Task: estimate the r2SCAN+U+rVV10 shifted to the HSE06 gap result for NaMnIn2Cl5 (space group Cmc21).
Answer: direct absorption edge (α = 1 μm⁻¹) 3.20 eV, calculated absorption onset energy minus bandgap 0.02 eV, direct absorption edge (α = 10 μm⁻¹) 3.93 eV, direct absorption coefficient at 589 nm 0.00 per μm and ideal PCE at 0.5 μm absorber thickness (direct transitions only) 2.8 %

Task: estimate the r2SCAN shifted to the HSE06 gap result for GaAsO3 (space group R3m).
Answer: direct absorption edge (α = 1 μm⁻¹) 5.57 eV, calculated absorption onset energy minus bandgap 1.14 eV, direct absorption edge (α = 10 μm⁻¹) 6.30 eV, direct absorption coefficient at 589 nm 0.00 per μm and ideal PCE at 0.5 μm absorber thickness (direct transitions only) 0.0 %

Task: estimate the r2SCAN+rVV10 shifted to the HSE06 gap result for EuCaCl4 (space group Cmmm).
Answer: direct absorption edge (α = 1 μm⁻¹) 3.62 eV, calculated absorption onset energy minus bandgap 0.04 eV, direct absorption edge (α = 10 μm⁻¹) 4.38 eV, direct absorption coefficient at 589 nm 0.00 per μm and ideal PCE at 0.5 μm absorber thickness (direct transitions only) 0.8 %

Q: What does r2SCAN shifted to the HSE06 gap give for BaYAgF6 (space group P-31c)?
A: The direct absorption edge (α = 1 μm⁻¹) is 7.76 eV, the calculated absorption onset energy minus bandgap is 2.60 eV, the direct absorption edge (α = 10 μm⁻¹) is 8.00 eV, the direct absorption coefficient at 589 nm is 0.00 per μm and the ideal PCE at 0.5 μm absorber thickness (direct transitions only) is 0.0 %.

Q: What does r2SCAN shifted to the HSE06 gap give for Sr7ZrSi6O21 (space group R-3)?
A: The direct absorption edge (α = 1 μm⁻¹) is 6.66 eV, the calculated absorption onset energy minus bandgap is 0.45 eV, the direct absorption edge (α = 10 μm⁻¹) is 6.84 eV, the direct absorption coefficient at 589 nm is 0.00 per μm and the ideal PCE at 0.5 μm absorber thickness (direct transitions only) is 0.0 %.

Task: estimate the r2SCAN shifted to the HSE06 gap result for Ta2YCs3O8 (space group P-3m1).
Answer: direct absorption edge (α = 1 μm⁻¹) 6.27 eV, calculated absorption onset energy minus bandgap 0.24 eV, direct absorption edge (α = 10 μm⁻¹) 6.76 eV, direct absorption coefficient at 589 nm 0.00 per μm and ideal PCE at 0.5 μm absorber thickness (direct transitions only) 0.0 %

Task: estimate the r2SCAN shifted to the HSE06 gap result for PuTlRb2O6 (space group I4/mmm).
Answer: direct absorption edge (α = 1 μm⁻¹) 3.27 eV, calculated absorption onset energy minus bandgap 0.41 eV, direct absorption edge (α = 10 μm⁻¹) 3.44 eV, direct absorption coefficient at 589 nm 0.00 per μm and ideal PCE at 0.5 μm absorber thickness (direct transitions only) 3.0 %

Task: estimate the r2SCAN shifted to the HSE06 gap result for ZnMgNI (space group Pnma).
Answer: direct absorption edge (α = 1 μm⁻¹) 3.89 eV, calculated absorption onset energy minus bandgap 0.27 eV, direct absorption edge (α = 10 μm⁻¹) 4.68 eV, direct absorption coefficient at 589 nm 0.00 per μm and ideal PCE at 0.5 μm absorber thickness (direct transitions only) 0.2 %

Task: estimate the r2SCAN+U shifted to the HSE06 gap result for PuCoF5 (space group C2/c).
Answer: direct absorption edge (α = 1 μm⁻¹) 4.51 eV, calculated absorption onset energy minus bandgap 0.64 eV, direct absorption edge (α = 10 μm⁻¹) 7.28 eV, direct absorption coefficient at 589 nm 0.00 per μm and ideal PCE at 0.5 μm absorber thickness (direct transitions only) 0.0 %

Task: estimate the r2SCAN+rVV10 shifted to the HSE06 gap result for C5H4MgN2O5 (space group P21).
Answer: direct absorption edge (α = 1 μm⁻¹) 4.68 eV, calculated absorption onset energy minus bandgap 0.06 eV, direct absorption edge (α = 10 μm⁻¹) 4.69 eV, direct absorption coefficient at 589 nm 0.00 per μm and ideal PCE at 0.5 μm absorber thickness (direct transitions only) 0.0 %

Q: What does r2SCAN shifted to the HSE06 gap give for KPaTiO5 (space group C2/c)?
A: The direct absorption edge (α = 1 μm⁻¹) is 5.48 eV, the calculated absorption onset energy minus bandgap is 0.28 eV, the direct absorption edge (α = 10 μm⁻¹) is 5.81 eV, the direct absorption coefficient at 589 nm is 0.00 per μm and the ideal PCE at 0.5 μm absorber thickness (direct transitions only) is 0.0 %.

Q: What does r2SCAN+rVV10 shifted to the HSE06 gap give for Ga2InKCl8 (space group P-3m1)?
A: The direct absorption edge (α = 1 μm⁻¹) is 4.95 eV, the calculated absorption onset energy minus bandgap is 0.40 eV, the direct absorption edge (α = 10 μm⁻¹) is 5.32 eV, the direct absorption coefficient at 589 nm is 0.00 per μm and the ideal PCE at 0.5 μm absorber thickness (direct transitions only) is 0.0 %.

Q: What does r2SCAN+rVV10 shifted to the HSE06 gap give for K3LaCe2Se6 (space group C2/m)?
A: The direct absorption edge (α = 1 μm⁻¹) is 3.21 eV, the calculated absorption onset energy minus bandgap is 0.20 eV, the direct absorption edge (α = 10 μm⁻¹) is 5.09 eV, the direct absorption coefficient at 589 nm is 0.00 per μm and the ideal PCE at 0.5 μm absorber thickness (direct transitions only) is 1.6 %.

Q: What does r2SCAN+U+rVV10 shifted to the HSE06 gap give for PuMnKCl6 (space group P-31c)?
A: The direct absorption edge (α = 1 μm⁻¹) is 5.68 eV, the calculated absorption onset energy minus bandgap is 2.07 eV, the direct absorption edge (α = 10 μm⁻¹) is 6.27 eV, the direct absorption coefficient at 589 nm is 0.00 per μm and the ideal PCE at 0.5 μm absorber thickness (direct transitions only) is 0.2 %.

Q: What does r2SCAN+U shifted to the HSE06 gap give for thortveitite-type cobalt pyroarsenate?
A: The direct absorption edge (α = 1 μm⁻¹) is 4.28 eV, the calculated absorption onset energy minus bandgap is 0.46 eV, the direct absorption edge (α = 10 μm⁻¹) is 5.23 eV, the direct absorption coefficient at 589 nm is 0.00 per μm and the ideal PCE at 0.5 μm absorber thickness (direct transitions only) is 0.0 %.

Task: estimate the r2SCAN+rVV10 shifted to the HSE06 gap result for C9H21Cl2N3OPt (space group P-1).
Answer: direct absorption edge (α = 1 μm⁻¹) 5.13 eV, calculated absorption onset energy minus bandgap 0.82 eV, direct absorption edge (α = 10 μm⁻¹) 6.28 eV, direct absorption coefficient at 589 nm 0.00 per μm and ideal PCE at 0.5 μm absorber thickness (direct transitions only) 0.0 %

Q: What does r2SCAN shifted to the HSE06 gap + SOC give for BiCaKBr6 (space group P-31c)?
A: The direct absorption edge (α = 1 μm⁻¹) is 3.47 eV, the calculated absorption onset energy minus bandgap is 0.04 eV, the direct absorption edge (α = 10 μm⁻¹) is 3.47 eV, the direct absorption coefficient at 589 nm is 0.00 per μm and the ideal PCE at 0.5 μm absorber thickness (direct transitions only) is 1.4 %.

Q: What does r2SCAN+rVV10 shifted to the HSE06 gap give for C24H34Cl2N4NiO4P2S4 (space group P-1)?
A: The direct absorption edge (α = 1 μm⁻¹) is 4.97 eV, the calculated absorption onset energy minus bandgap is 1.12 eV, the direct absorption edge (α = 10 μm⁻¹) is 5.20 eV, the direct absorption coefficient at 589 nm is 0.00 per μm and the ideal PCE at 0.5 μm absorber thickness (direct transitions only) is 0.0 %.

Task: estimate the r2SCAN+rVV10 shifted to the HSE06 gap result for C11H8CdClN3S (space group P-1).
Answer: direct absorption edge (α = 1 μm⁻¹) 3.72 eV, calculated absorption onset energy minus bandgap 0.12 eV, direct absorption edge (α = 10 μm⁻¹) 3.98 eV, direct absorption coefficient at 589 nm 0.00 per μm and ideal PCE at 0.5 μm absorber thickness (direct transitions only) 0.5 %

Q: What does r2SCAN shifted to the HSE06 gap give for BeS (space group P63mc)?
A: The direct absorption edge (α = 1 μm⁻¹) is 5.92 eV, the calculated absorption onset energy minus bandgap is 1.72 eV, the direct absorption edge (α = 10 μm⁻¹) is 6.71 eV, the direct absorption coefficient at 589 nm is 0.00 per μm and the ideal PCE at 0.5 μm absorber thickness (direct transitions only) is 0.0 %.

Q: What does r2SCAN shifted to the HSE06 gap give for LiK3As2O7 (space group C2221)?
A: The direct absorption edge (α = 1 μm⁻¹) is 6.39 eV, the calculated absorption onset energy minus bandgap is 0.61 eV, the direct absorption edge (α = 10 μm⁻¹) is 6.77 eV, the direct absorption coefficient at 589 nm is 0.00 per μm and the ideal PCE at 0.5 μm absorber thickness (direct transitions only) is 0.0 %.

Q: What does r2SCAN+rVV10 shifted to the HSE06 gap give for RbLiPaBr6 (space group P-31c)?
A: The direct absorption edge (α = 1 μm⁻¹) is 4.73 eV, the calculated absorption onset energy minus bandgap is 1.35 eV, the direct absorption edge (α = 10 μm⁻¹) is 5.87 eV, the direct absorption coefficient at 589 nm is 0.00 per μm and the ideal PCE at 0.5 μm absorber thickness (direct transitions only) is 0.1 %.

Task: estimate the r2SCAN+rVV10 shifted to the HSE06 gap result for C10H6CdN10O6 (space group C2/c).
Answer: direct absorption edge (α = 1 μm⁻¹) 2.94 eV, calculated absorption onset energy minus bandgap 0.03 eV, direct absorption edge (α = 10 μm⁻¹) 3.88 eV, direct absorption coefficient at 589 nm 0.00 per μm and ideal PCE at 0.5 μm absorber thickness (direct transitions only) 4.2 %

Task: estimate the r2SCAN shifted to the HSE06 gap result for AlPbNaF6 (space group P-31c).
Answer: direct absorption edge (α = 1 μm⁻¹) 6.73 eV, calculated absorption onset energy minus bandgap 0.04 eV, direct absorption edge (α = 10 μm⁻¹) 7.22 eV, direct absorption coefficient at 589 nm 0.00 per μm and ideal PCE at 0.5 μm absorber thickness (direct transitions only) 0.0 %